First-principles data

1. MgZnSe2 (P3m1): DFT-PBEsol longitudinal sound velocity v<sub>l</sub> (polycrystalline) 4.364 km/s, transverse sound velocity v<sub>t</sub> of the polycrystalline aggregate 2.128 km/s, Debye characteristic temperature from elastic data 245.9 K
2. Mg<sub>6</sub>Ga<sub>3</sub>SiGe<sub>2</sub> (C2, #5): DFT (r2SCAN) longitudinal sound velocity v<sub>l</sub> (polycrystalline) 5.438 km/s, transverse sound velocity v<sub>t</sub> of the polycrystalline aggregate 3.171 km/s, Debye characteristic temperature from elastic data 388.9 K